DFT results

With DFT-HSE06, we obtain for a neutral Cd vacancy (V(Cd)) (site 6 of 6) in Cd₆S₂Se₃Te (space group P3m1) (cell size N_atoms = 48) a theoretical energy gap between occupied and unoccupied states of 0.000 eV.